Simulation summary

When inward diffusion of Cl at the Rh(110) surface (1.6 Cl atoms/nm², from its most stable site on the surface to that 2.15 to 4.3 Å deep) is calculated with rev-vdW-DF2 + harmonic transition-state theory (remark: not checked against measurements; a lower route may have been missed), the log₁₀ rate constant (s⁻¹) at 200 °C is -72.2, the log₁₀ rate constant (s⁻¹) at 300 °C is -57.6 and the log₁₀ rate constant (s⁻¹) at 400 °C is -47.3.
When the reaction W-O + H2O → W-OH + H-O of one molecule with one W-O bond in WO3 with an amorphous structure (at a typical W–O–W linkage of 121°, breaking bond 1.94 Å, target W bonded to 6 O, leaving O to 2 W) is calculated with transition-state theory on r²SCAN+rVV10 (remark: not checked against measurements; a learned potential made the glass; other bonds change too; its cells are open ones, with large voids; the search is unsure in glasses with a metal; the highest of 2 saddles; includes the molecule's move from another atom, where it may react more easily; rough, as the saddle's unstable mode wasn't resolved; a higher saddle may lie on the way; no tunnelling or back reaction), the common logarithm of the rate constant in s⁻¹ at T = 400 °C, given a molecule neighboring the bond is 0.8 and the common logarithm of the rate constant in s⁻¹ at T = 900 °C, given a molecule neighboring the bond is 5.4.
When the reaction Si-C + HBr → Si-Br + H-C of one molecule with one Si-C bond in amorphous organosilica (SiCOH) with a quarter of its siloxane linkages replaced by Si-CH2-Si (represented by Si32C16O48H32) (single site chosen for a low-energy transition state: bond length 1.87 Å, Si under attack with 2 O and 2 C neighbors, departing C with 2 H and 2 Si neighbors and angles to the bond of 109°, 110° and 111°) is calculated with transition-state theory on r²SCAN+rVV10 (remark: not checked against measurements; the glass is a bond-switching model; may be several orders of magnitude too high; the highest of 2 saddles; rough, as the saddle's unstable mode wasn't resolved; no tunnelling or back reaction), the common logarithm of the rate constant in s⁻¹ at T = 25 °C, given a molecule neighboring the bond is -11.6 and the log10 of the number of reactions per bond per second at 25 °C when equilibrated with the gas at 1 bar is -11.7.
We ran BEEF-vdW + harmonic transition-state theory on rescaled rev-vdW-DF2 geometries and vibrations on outward migration of B at the C54-phase TiSi2(131) surface with mixed Si/Ti termination (with a < b < c, B at 1.4 atoms/nm², initial state the most stable site at most 2.15 Å beneath the surface, final state the most stable surface site) (remark: not checked against measurements; the saddle leads to a state with a displaced host atom) and found that its log₁₀ rate constant (s⁻¹) at 200 °C is 4.8, its log₁₀ rate constant (s⁻¹) at 300 °C is 6.2 and its log₁₀ rate constant (s⁻¹) at 400 °C is 7.2.
When the reaction Si-O + CH3OH → Si-OCH3 + H-O of one molecule with one Si-O bond in organosilica glass (SiCOH) with Si:CH3 = 3:1 (model composition Si30C10O55H30) (single 1.62 Å bond picked for low TS energy, attacked Si 4-fold coordinated by O, leaving O 2-fold coordinated by Si, bond angle at that O 122°) is calculated with transition-state theory on r²SCAN+rVV10 (remark: not checked against measurements; the glass is a bond-switching model; may be several orders of magnitude too high; a higher saddle may lie on the way; no tunnelling or back reaction), the common logarithm of the rate constant in s⁻¹ at T = 25 °C, given a molecule neighboring the bond is -4.4 and the log10 of the number of reactions per bond per second at 25 °C when equilibrated with the gas at 1 bar is -4.4.
We ran transition-state theory on r²SCAN+rVV10 on the reaction Si-O + CH3OH → Si-OCH3 + H-O of one molecule with one Si-O bond in porous organosilicate glass (SiCOH) with two methyl groups to three Si (modelled as Si27C18O45H54) (at one 1.61 Å bond picked for a low transition state, with the attacked Si bonded to 4 O, and the leaving O to 2 Si at an angle of 148° to the bond) (remark: not checked against measurements; the glass is a bond-switching model; may be several orders of magnitude too high; no tunnelling or back reaction) and found that its common logarithm of the rate constant in s⁻¹ at T = 25 °C, given a molecule neighboring the bond is -5.4 and its log10 of the number of reactions per bond per second at 25 °C when equilibrated with the gas at 1 bar is -8.0.
When inward oxygen diffusion at TaSi2(10-12) (Si-terminated) (9.8 at./nm² of adsorbed O (10 per simulation cell), surface-to-subsurface migration of the weakest-bound atom between its most stable sites, final depth up to 2.15 Å, others as surface spectators) is calculated with RPBE + harmonic transition-state theory on rescaled rev-vdW-DF2 geometries and vibrations (remark: not checked against measurements; metastable, as a structure with one of the layer's atoms under the surface lies lower; a whole plane shifted sideways, so it may depend on the slab's size), the log₁₀ rate constant (s⁻¹) at 200 °C is -10.0, the log₁₀ rate constant (s⁻¹) at 300 °C is -6.0 and the log₁₀ rate constant (s⁻¹) at 400 °C is -3.2.
We ran RPBE + harmonic transition-state theory on rescaled rev-vdW-DF2 geometries and vibrations on hydrogen in-diffusion at the ferromagnetic nickel(100) surface (1.8 × 10¹⁴ H atoms/cm², from the preferred subsurface site in the top 2.15 Å to the preferred site 2.15–4.3 Å deep, tunneling not included) (remark: the same calculation in rev-vdW-DF2 missed its lab check) and found that its log₁₀ rate constant (s⁻¹) at 200 °C is 8.9, its log₁₀ rate constant (s⁻¹) at 300 °C is 9.6 and its log₁₀ rate constant (s⁻¹) at 400 °C is 10.1.
When the reaction Sn-O + H2O → Sn-OH + H-O of one molecule with one Sn-O bond in ZnSnO3 with an amorphous structure (at one 2.15 Å bond between the attacked Sn (bonded to 6 O) and the leaving O (bonded to 2 Sn and 1 Zn, at 102° and 103° to the bond), selected for its low transition state) is calculated with transition-state theory on r²SCAN+rVV10 (remark: not checked against measurements; a learned potential made the glass; other bonds change too; may be several orders of magnitude too high; the search is unsure in glasses with a metal; the attacked bond doesn't fully break; no tunnelling or back reaction), the common logarithm of the rate constant in s⁻¹ at T = 25 °C, given a molecule neighboring the bond is 1.4 and the log10 of the number of reactions per bond per second at 25 °C when equilibrated with the gas at 1 bar is 0.9.
When the reaction Si-C + H2S → Si-SH + H-C of one molecule with one Si-C bond in a-SiOCN containing 11 at.% H (Si40O40N18C10H14 cell) (typical Si–C bond (1.88 Å), Si coordinated by 2 O + 1 N + 1 C, leaving C coordinated by 4 Si, angles to the bond 105°, 111° and 122°) is calculated with transition-state theory on r²SCAN+rVV10 (remark: not checked against measurements; the glass is a bond-switching model; may be several orders of magnitude too high; no tunnelling or back reaction), the common logarithm of the rate constant in s⁻¹ at T = 25 °C, given a molecule neighboring the bond is -34.9 and the log10 of the number of reactions per bond per second at 25 °C when equilibrated with the gas at 1 bar is -36.4.
We ran BEEF-vdW + harmonic transition-state theory on rescaled rev-vdW-DF2 geometries and vibrations on F out-diffusion at the Ru/Si-terminated CsCl-type RuSi(110) surface (1.4 F atoms/nm², from the lowest-energy site at a depth of 2.15–4.3 Å to the lowest-energy site within 2.15 Å below the surface) (remark: not checked against measurements; the shallow and deep sites lie at nearly one depth; rough, as the saddle is mainly a motion of other atoms) and found that its log₁₀ rate constant (s⁻¹) at 200 °C is 11.4, its log₁₀ rate constant (s⁻¹) at 300 °C is 11.7 and its log₁₀ rate constant (s⁻¹) at 400 °C is 11.8.
When the reaction Ga-O + H2S → Ga-SH + H-O of one molecule with one Ga-O bond in Ga2O3 with an amorphous structure (for cleavage of one 1.91 Å bond selected for a low transition-state energy, where the attacked Ga has 5 O neighbors and the departing O has 3 Ga neighbors, with angles of 120° and 121° to the bond at that O) is calculated with transition-state theory on r²SCAN+rVV10 (remark: not checked against measurements; a learned potential made the glass; other bonds change too; may be several orders of magnitude too high; the search is unsure in glasses with a metal; rough, as the saddle's unstable mode wasn't resolved; the attacked bond doesn't fully break; no tunnelling or back reaction), the common logarithm of the rate constant in s⁻¹ at T = 25 °C, given a molecule neighboring the bond is 1.9 and the log10 of the number of reactions per bond per second at 25 °C when equilibrated with the gas at 1 bar is -6.8.
We ran r²SCAN+rVV10 + harmonic transition-state theory on rescaled rev-vdW-DF2 geometries and vibrations on outward transport of boron atoms at the PtSi (011) facet terminated by silicon (b < a < c, 1.3×10¹⁴ B atoms/cm², outward from the best site 2.37 to 4.73 Å down to the best site in the top 2.37 Å) (remark: not checked against measurements; a host atom moved far off its site) and found that its log₁₀ rate constant (s⁻¹) at 200 °C is 0.8, its log₁₀ rate constant (s⁻¹) at 300 °C is 2.9 and its log₁₀ rate constant (s⁻¹) at 400 °C is 4.4.
When near-surface diffusion of O away from the bulk in Al/Ir-terminated IrAl(110) (O adlayer at 5.9 at./nm² (3 at./cell), only the most weakly held atom starting below the surface, from its energetically preferred site within a depth of 2.15 Å to its preferred surface site) is calculated with RPBE + harmonic transition-state theory on rescaled rev-vdW-DF2 geometries and vibrations (remark: not checked against measurements; metastable, as a structure with another adatom moved lies lower; rough, as the saddle is mainly a motion of other atoms; the saddle leads to a state with another adatom moved), the log₁₀ rate constant (s⁻¹) at 200 °C is 12.4, the log₁₀ rate constant (s⁻¹) at 300 °C is 12.5 and the log₁₀ rate constant (s⁻¹) at 400 °C is 12.6.
When outward diffusion of N at the Mo(111) surface (the most weakly bound atom of an adsorbed layer of 5.8 N atoms/nm² (3 per cell), with the others left on the surface, from its most stable site up to 2.15 Å deep to that on the surface) is calculated with r²SCAN+rVV10 + harmonic transition-state theory on rescaled rev-vdW-DF2 geometries and vibrations (remark: not checked against measurements), the log₁₀ rate constant (s⁻¹) at 200 °C is -3.1, the log₁₀ rate constant (s⁻¹) at 300 °C is -0.3 and the log₁₀ rate constant (s⁻¹) at 400 °C is 1.7.
When the reaction Si-N + HCl → Si-Cl + H-N of one molecule with one Si-N bond in Hf2Si2O5N2 with an amorphous structure (attack at Si bearing 2 O and 2 N, one 1.72 Å bond chosen as representative, leaving N attached to 3 Si with its other bonds 109° and 128° from it) is calculated with transition-state theory on r²SCAN+rVV10 (remark: not checked against measurements; a learned potential made the glass; other bonds change too; the search is unsure in glasses with a metal; includes the molecule's move from another atom, where it may react more easily; the attacked bond doesn't fully break; no tunnelling or back reaction), the common logarithm of the rate constant in s⁻¹ at T = 400 °C, given a molecule neighboring the bond is 11.7 and the common logarithm of the rate constant in s⁻¹ at T = 900 °C, given a molecule neighboring the bond is 12.2.